Computed values

rearranged form of fluorinated rutile TiO2(110), with terminal F and bridging F, after replacing 5.2 O per nm² by 2 F each, simulation cell with a 1.15 nm² cross-section parallel to the surface
functional: r²SCAN+rVV10
remark: a rebuilt layer, which a real surface needn't reach; sensitive to the slab's thickness
number of broken back bonds in the cell: 8

clean Ru(0001) surface after uptake of 1.3 Br atoms/nm², simulation cell with a 0.76 nm² cross-section parallel to the surface
functional: r²SCAN+rVV10
number of broken back bonds in the cell: 0.0

rearranged form of fluorinated β-Ga2O3(010), with terminal F and bridging F, after replacing 0.7 O per nm² by 2 F each, simulation cell with a 1.37 nm² cross-section parallel to the surface
functional: r²SCAN+rVV10
number of broken back bonds in the cell: 0.0

aminated (001) surface of monoclinic HfO2, bearing bridging NH2 and OH at 3.8 and 3.8 nm⁻², respectively, after adsorbing 0.9 HF per nm², simulation cell with a 1.05 nm² cross-section parallel to the surface
functional: r²SCAN+rVV10
remark: a rebuilt layer, which a real surface needn't reach; the starting surface has a lower form
number of broken back bonds in the cell: 3

single layer of MoS2 in which 0.7 S per nm² have been exchanged for O, simulation cell with a 1.40 nm² cross-section parallel to the surface
functional: r²SCAN+rVV10
number of broken back bonds in the cell: 0.0

β-Si3N4(0001) with 6.0 NH2 and 6.0 NH per nm², after adsorbing 4.0 HF per nm², simulation cell with a 1.50 nm² cross-section parallel to the surface
functional: r²SCAN+rVV10
number of broken back bonds in the cell: 0.0

hydroxylated α-Al2O3(0001) with 15.3 bridge-bonded OH per nm², after HCl adsorption of 4.4 per nm², simulation cell with a 1.37 nm² cross-section parallel to the surface
functional: r²SCAN+rVV10
number of broken back bonds in the cell: 0.0

clean Cu(100) surface after uptake of 15.8 H atoms/nm², simulation cell with a 1.01 nm² cross-section parallel to the surface
functional: r²SCAN+rVV10
remark: a rebuilt layer, which a real surface needn't reach
number of broken back bonds in the cell: 8

hydroxylated rutile SnO2(110), with 4.7 terminal OH and 4.7 bridging OH per nm², after replacing 2.3 OH per nm² by Cl, 1.29 nm² cell
functional: r²SCAN+rVV10
remark: sensitive to the slab's thickness
number of broken back bonds in the cell: 0.0

hydroxylated bixbyite Y2O3(111) (3.1 bridging OH nm⁻²) after exchange of 2.1 OH nm⁻² for Cl, simulation cell with a 1.94 nm² cross-section parallel to the surface
functional: r²SCAN+rVV10
number of broken back bonds in the cell: 0.0

H-passivated Si0.5Ge0.5(100)-2×1 (1 H/dimer atom) at an added O coverage of 1.6 atoms nm⁻², simulation cell with a 1.23 nm² cross-section parallel to the surface
functional: r²SCAN+rVV10
remark: a rebuilt layer, which a real surface needn't reach; one random arrangement of the alloy
number of broken back bonds in the cell: 2

initially bare Al(100), after adsorbing 0.8 O per nm², 1.27 nm² cell
functional: r²SCAN+rVV10
remark: a rebuilt layer, which a real surface needn't reach
number of broken back bonds in the cell: 8